PBE predicts that hcp technetium (-1.2% axial strain in the [1-100] direction) has a near-Fermi-level density of states (DOS, window half-width ≈ 0.2 eV) of 1.023 states/eV per atom, a ⟨v<sub>F</sub>⟩ of 4.936 10⁵ m/s, an energy difference ΔE with respect to the unstrained lattice of 2.012 meV per atom and a uniaxial stress (+ tensile, − compressive) of -3.941 GPa.
LDA predicts that ZrTi4N5 (space group I4/mmm) has a near-Fermi-level density of states (DOS, window half-width ≈ 0.2 eV) of 0.400 states/eV per atom.
PBEsol gives Hf<sub>3</sub>BC<sub>2</sub> (space group I4/mmm) (at 8 GPa) a near-Fermi-level density of states (DOS, window half-width ≈ 0.2 eV) of 0.260 states/eV per atom.
LDA predicts that GePbCSn (space group P-4m2) (under biaxial strain of -0.8% in the (001) plane) (remark: doubtful) has a near-Fermi-level density of states (DOS, window half-width ≈ 0.2 eV) of 0.205 states/eV per atom.
PBEsol predicts that C15 ZrZn2 (space group Fd-3m) has a near-Fermi-level density of states (DOS, window half-width ≈ 0.2 eV) of 1.235 states/eV per atom.
PBEsol predicts that TiMo (space group Pm-3m) has a near-Fermi-level density of states (DOS, window half-width ≈ 0.2 eV) of 1.688 states/eV per atom and a ⟨v<sub>F</sub>⟩ of 4.241 10⁵ m/s.
LDA predicts that Cu2AuIn2 (space group P3m1) has a near-Fermi-level density of states (DOS, window half-width ≈ 0.2 eV) of 0.256 states/eV per atom.
LDA gives CoAl (cobalt aluminide) (space group P6<sub>3</sub>/mmc) (keeping the CoCu lattice) a near-Fermi-level density of states (DOS, window half-width ≈ 0.2 eV) of 1.020 states/eV per atom, a ⟨v<sub>F</sub>⟩ of 3.263 10⁵ m/s and a largest local magnetic moment (spin contribution) of 0.000 μB.
PBE gives tetragonal BaNi<sub>2</sub>As<sub>2</sub> (space group I4/mmm) (-1.5% axial strain in the [001] direction) a near-Fermi-level density of states (DOS, window half-width ≈ 0.2 eV) of 0.752 states/eV per atom.
PBEsol gives PtAl<sub>3</sub> (space group R-3m) (keeping the NiAl<sub>3</sub> lattice) a near-Fermi-level density of states (DOS, window half-width ≈ 0.2 eV) of 0.302 states/eV per atom and a ⟨v<sub>F</sub>⟩ of 7.559 10⁵ m/s.
PBEsol gives GaInAsSb (space group C2/m) (at 4 GPa) a near-Fermi-level density of states (DOS, window half-width ≈ 0.2 eV) of 0.365 states/eV per atom.
PBEsol gives LaPd2P2 (space group I4/mmm) (+3.6% biaxial strain in the (001) plane) a near-Fermi-level density of states (DOS, window half-width ≈ 0.2 eV) of 0.323 states/eV per atom, an energy difference ΔE with respect to the unstrained lattice of 21.67 meV per atom and an avg. in-plane stress (+ = tension) of 5.488 GPa.
LDA gives hcp lanthanum a near-Fermi-level density of states (DOS, window half-width ≈ 0.2 eV) of 1.735 states/eV per atom and a ⟨v<sub>F</sub>⟩ of 3.865 10⁵ m/s.
PW91 gives SnHgSeTe (space group Pmm2) (ε = -3% along [001], all other strain components zero) a near-Fermi-level density of states (DOS, window half-width ≈ 0.2 eV) of 0.205 states/eV per atom and a ⟨v<sub>F</sub>⟩ of 6.821 10⁵ m/s.
WC predicts that TiW (space group Cmmm) (-1.5% axial strain in the [010] direction) has a near-Fermi-level density of states (DOS, window half-width ≈ 0.2 eV) of 1.373 states/eV per atom and a ⟨v<sub>F</sub>⟩ of 4.110 10⁵ m/s.
r2SCAN+rVV10 predicts that Mo2PSe2 (space group R-3m) has a near-Fermi-level density of states (DOS, window half-width ≈ 0.2 eV) of 0.795 states/eV per atom.
PBEsol gives FeTi<sub>2</sub>S<sub>4</sub> (space group C2/m) (under biaxial strain of +1% in the (001) plane) (remark: doubtful: the average over energy may be far from the value at the Fermi level itself, and can even change the other way) a near-Fermi-level density of states (DOS, window half-width ≈ 0.2 eV) of 0.554 states/eV per atom.
LDA gives Heusler TaCo<sub>2</sub>Sn (remark: doubtful: the smearing may have much effect on the result) a near-Fermi-level density of states (DOS, window half-width ≈ 0.2 eV) of 1.212 states/eV per atom, a ⟨v<sub>F</sub>⟩ of 1.756 10⁵ m/s, a spin polarization around the Fermi energy of -44.80 % and a largest local magnetic moment (spin contribution) of 0.519 μB.
PBE predicts that Co5Pt2Cu (space group P3m1) has a near-Fermi-level density of states (DOS, window half-width ≈ 0.2 eV) of 0.866 states/eV per atom, a spin polarization around the Fermi energy of -60.57 % and a largest local magnetic moment (spin contribution) of 1.885 μB.
optB88-vdW predicts that In2CuCl3 (space group P-3m1) (on the lattice of Li2CuCl3) has a near-Fermi-level density of states (DOS, window half-width ≈ 0.2 eV) of 0.057 states/eV per atom.
BLYP predicts that antiperovskite Ni<sub>3</sub>ZnN (keeping the Mn<sub>3</sub>ZnN lattice) has a near-Fermi-level density of states (DOS, window half-width ≈ 0.2 eV) of 0.834 states/eV per atom and a largest local magnetic moment (spin contribution) of 0.000 μB.
PBE gives Ru<sub>2</sub>NiAl (space group Fm-3m) (at 8 GPa) a near-Fermi-level density of states (DOS, window half-width ≈ 0.2 eV) of 1.084 states/eV per atom and a ⟨v<sub>F</sub>⟩ of 2.832 10⁵ m/s.
LDA gives NbMoTiVSi4 (space group Pmm2) (+2.4% biaxial strain in the (010) plane) a near-Fermi-level density of states (DOS, window half-width ≈ 0.2 eV) of 0.588 states/eV per atom, an energy difference ΔE with respect to the unstrained lattice of 9.711 meV per atom and an avg. in-plane stress (+ = tension) of 4.052 GPa.
LDA predicts that calcite-type iron carbonate (under biaxial strain of -0.8% in the (0001) plane) has a near-Fermi-level density of states (DOS, window half-width ≈ 0.2 eV) of 1.016 states/eV per atom, a spin polarization around the Fermi energy of -100 % and a largest local magnetic moment (spin contribution) of 3.551 μB. In the lab, unstrained FeCO3 (calcite type, R-3c) shows an ordered moment of 5 μB (for Fe, neutron diffraction).